Calculated properties

## slab model of the orthorhombic Pca21 HfO2 (111) surface (free-standing, 8 cation layers), polar axis c, with 4 × (O replaced by 2 F) on each face per 45 Å² cell
r²SCAN+rVV10 results
remark: not checked against measurements
mean bond distance from O to its 3 nearest-neighbor cations at the surface the polarization points away from: 2.06 angstrom
average Bader charge of O bonded to 3 cations at the negative polar face: -1.28 e

## slab model of the orthorhombic Pca21 ZrO2 (111) surface (free-standing, 5 cation layers), polar axis c, with 2 H2O taken up on each face per 46 Å² cell
r²SCAN+rVV10 results
remark: not checked against measurements; it may have no barrier to the lower form; only metastable
mean bond distance from O to its 3 nearest-neighbor cations at the surface the polarization points away from: 2.13 angstrom
average Bader charge of O bonded to 3 cations at the negative polar face: -1.32 e
mean bond distance from O to its 4 nearest-neighbor cations at the surface the polarization points away from: 2.20 angstrom
average Bader charge of O bonded to 4 cations at the negative polar face: -1.36 e
average M–OH bond length for OH attached to 1 metal center at the P− surface: 2.04 angstrom
mean q_Bader of OH bound to 1 cation (P− surface): -0.65 e

## slab model of the orthorhombic Pca21 Hf0.5Zr0.5O2 (111) surface (free-standing, 5 cation layers), polar axis c, Hf and Zr in alternate planes, with 4 H2O taken up on each face and 1 × (H⁺ taken off on the positive face and H⁺ added on the negative face) per 45 Å² cell
r²SCAN+rVV10 results
remark: not checked against measurements
mean bond length of oxygen with 3 cation neighbours on the positively polarised face: 2.13 angstrom
average Bader charge on O atoms bonded to 3 cations at the positively polarized surface: -1.31 e
mean bond length of oxygen with 4 cation neighbours on the positively polarised face: 2.19 angstrom
average Bader charge on O atoms bonded to 4 cations at the positively polarized surface: -1.34 e
average bond length of OH coordinated to 1 cation on the positively polarized surface: 2.16 angstrom
average Bader charge qB of OH attached to 1 cation on the positively polarised face: -0.71 e